Cd₅Hg₃SSeTe₆ [P1, No. 1] by PBE => E_form -0.35 eV/atom
potassium hexafluorogermanate [P-3, No. 147], neutral interstitial F (Fᵢ), pure-element reservoirs, 27-atom supercell by revTPSS (remark: doubtful: it includes the strain energy of another functional's geometry) => defect formation energy 1.31 eV
(100) zirconia surface [Pca2₁, No. 29], film thickness 10.4 Å by r2SCAN (remark: doubtful: it includes the strain energy of another functional's geometry) => specific surface energy 1.45 J m-2 [experiment: ZrO2 (amorphous): mean surface energy 0.7 J/m² (surface enthalpy, derived from experimental data)]
ordered Ge₀.₈Si₀.₂ [C2/m, No. 12], neutral Ge-site vacancy (V_Ge) (site 2 of 4), Si-rich limit, 30-atom supercell by PBE (remark: doubtful) => defect formation energy 2.16 eV
(110) BTaO₄ surface [I4₁/amd, No. 141], film thickness 8.8 Å by PBEsol => ionization potential (IP) 8.01 eV
LaLuO3 [P21/m], (100) surface, 11.9 Å film by TPSS (remark: doubtful: it includes the strain energy of another functional's geometry) => specific surface energy 0.68 J m-2
Ta₂PdSe₆ [C2/m, No. 12], nanosheet, thickness 1 layer by vdW-DF-cx => workfunction 5.27 eV
chalcopyrite CdGeAs2 [I-42d] by PBEsol => volume 25.0 A^3/atom
pyrite-type palladium diselenide by optB88-vdW => DOS near E_F (about ±0.4 eV) 0.553 states/eV per atom
Si₃CGe₂ [P3m1, No. 156], neutral C-site vacancy (V_C) (4-fold site), 36-atom host supercell by PBE => mean radial shift ⟨Δr⟩ of the defect's first neighbours (negative if inward) -0.202 angstrom, maximum displacement of a host atom from its unrelaxed position 1.655 angstrom
TiNbMo₂ [Imm2, No. 44] by PBE => DOS near E_F (about ±0.2 eV) 0.884 states/eV per atom, ⟨v_F⟩ 4.145 10⁵ m/s, G_VRH 66.11 GPa, Hill Young's modulus E_H 177.8 GPa, VRH Poisson's ratio 0.345, speed of sound (longitudinal, polycrystalline) 5.765 km/s
MoReS2Se2 [Cm], sheet, 2 layers by r2SCAN => computed band gap E_g 0.00 eV
HfZrCoNi₃Si₄ [P2, No. 3] by r2SCAN => volume 13.4 A^3/atom
(111) L12 AuTi₃ surface, film thickness 9.3 Å by PBE => workfunction 4.21 eV
Na₄ZnCdS₄ [I222, No. 23] by MACE-MPA-0 (machine-learned potential) => Debye temperature from elastic wave velocities 235.4 K
rutile tin dioxide, P incorporated on the O sublattice (P_O), +2% (001) epitaxial strain, dopant fraction 1/16 by PBEsol => total magnetization of the cell 0.983 μ_B, largest atomic spin magnetic moment 0.330 μ_B